First-principles data

Within r²SCAN on HSE06 geometries, Ag replacing Ga (Ag(Ga)) in gallium arsenide (charge -1, spin 1/2, about C1 symmetry, nucleus: As with 4 Ga at 2.45 to 2.47 Å, 3.95 Å from the atom with the most spin) (remark: sensitive to the k-mesh; rough, as it's sensitive to the k-mesh) is found to have a ⁷⁵As nuclear quadrupole coupling constant of -5.97 MHz.